r²SCAN run on Zr2HfO6 (P-3m1, #164) finished: electron effective mass = 0.97 mₑ